With DFT-r2SCAN, we obtain for Mn4Fe2P3 (Amm2) a Mn 3d projected DOS at the Fermi level (states/eV per Mn atom) of 0.54, a Fe 3d projected DOS at the Fermi level (states/eV per Fe atom) of 0.44 and a P 3p projected DOS at the Fermi level (states/eV per P atom) of 0.16.

Calculations on TiRhPtAu (I-4m2) with DFT-r2SCAN yield a Ti 3d projected DOS at the Fermi level (states/eV per Ti atom) of 0.66, a Rh 4d projected DOS at the Fermi level (states/eV per Rh atom) of 0.51, a Pt 5d projected DOS at the Fermi level (states/eV per Pt atom) of 0.25 and an Au 5d projected DOS at the Fermi level (states/eV per Au atom) of 0.13.

Calculations on Rh8Pt (I4/mmm) with DFT-r2SCAN yield a Rh 4d projected DOS at the Fermi level (states/eV per Rh atom) of 1.33 and a Pt 5d projected DOS at the Fermi level (states/eV per Pt atom) of 0.74.

Calculations on V2MoGe6 (C222) with DFT-r2SCAN yield a V 3d projected DOS at the Fermi level (states/eV per V atom) of 0.82, a Mo 4d projected DOS at the Fermi level (states/eV per Mo atom) of 0.44, a Ge 4s projected DOS at the Fermi level (states/eV per Ge atom) of 0.009 and a Ge 4p projected DOS at the Fermi level (states/eV per Ge atom) of 0.057.

Calculations on NbZn3Ga3 (R-3m) with DFT-r2SCAN yield a Nb 4d projected DOS at the Fermi level (states/eV per Nb atom) of 0.37, a Zn 3d projected DOS at the Fermi level (states/eV per Zn atom) of 0.006, a Ga 4s projected DOS at the Fermi level (states/eV per Ga atom) of 0.016 and a Ga 4p projected DOS at the Fermi level (states/eV per Ga atom) of 0.22.

With DFT-r2SCAN, we obtain for Cr2SbS2 (P21/m) a Cr 3d projected DOS at the Fermi level (states/eV per Cr atom) of 0.34, a Sb 5s projected DOS at the Fermi level (states/eV per Sb atom) of 0.008, a Sb 5p projected DOS at the Fermi level (states/eV per Sb atom) of 0.36 and a S 3p projected DOS at the Fermi level (states/eV per S atom) of 0.14.

Calculations on ScNiP2 (P4/nmm) with DFT-r2SCAN yield a Sc 3d projected DOS at the Fermi level (states/eV per Sc atom) of 0.54, a Ni 3d projected DOS at the Fermi level (states/eV per Ni atom) of 1.09 and a P 3p projected DOS at the Fermi level (states/eV per P atom) of 0.36.

Calculations on Ag2Pd2RhO6 (C2/m) with DFT-r2SCAN yield an Ag 4d projected DOS at the Fermi level (states/eV per Ag atom) of 0.056, a Pd 4d projected DOS at the Fermi level (states/eV per Pd atom) of 0.94, a Rh 4d projected DOS at the Fermi level (states/eV per Rh atom) of 0.20 and an O 2p projected DOS at the Fermi level (states/eV per O atom) of 0.29.

With DFT-r2SCAN, we obtain for Cu2ZnGaS4 (I-42m) a Cu 3d projected DOS at the Fermi level (states/eV per Cu atom) of 1.09, a Zn 3d projected DOS at the Fermi level (states/eV per Zn atom) of 0.032, a Ga 4s projected DOS at the Fermi level (states/eV per Ga atom) of 0.005, a Ga 4p projected DOS at the Fermi level (states/eV per Ga atom) of 0.033 and a S 3p projected DOS at the Fermi level (states/eV per S atom) of 0.67.

With DFT-r2SCAN, we obtain for La2Pt2Sn (P4/mbm) a La 5d projected DOS at the Fermi level (states/eV per La atom) of 0.50, a La 4f projected DOS at the Fermi level (states/eV per La atom) of 0.071, a Pt 5d projected DOS at the Fermi level (states/eV per Pt atom) of 0.13, a Sn 5s projected DOS at the Fermi level (states/eV per Sn atom) of 0.032 and a Sn 5p projected DOS at the Fermi level (states/eV per Sn atom) of 0.44.

With DFT-r2SCAN, we obtain for V4ZnC2Sb (P-6m2) a V 3d projected DOS at the Fermi level (states/eV per V atom) of 0.78, a Zn 3d projected DOS at the Fermi level (states/eV per Zn atom) of 0.015, a C 2p projected DOS at the Fermi level (states/eV per C atom) of 0.042, a Sb 5s projected DOS at the Fermi level (states/eV per Sb atom) of 0.023 and a Sb 5p projected DOS at the Fermi level (states/eV per Sb atom) of 0.34.

Calculations on Ca3Ag3Sb2As (P-62m) with DFT-r2SCAN yield a Ca 3d projected DOS at the Fermi level (states/eV per Ca atom) of 0.002, an Ag 4d projected DOS at the Fermi level (states/eV per Ag atom) of 0.001, a Sb 5s projected DOS at the Fermi level (states/eV per Sb atom) of 0.00, a Sb 5p projected DOS at the Fermi level (states/eV per Sb atom) of 0.004, an As 4s projected DOS at the Fermi level (states/eV per As atom) of 0.002 and an As 4p projected DOS at the Fermi level (states/eV per As atom) of 0.010.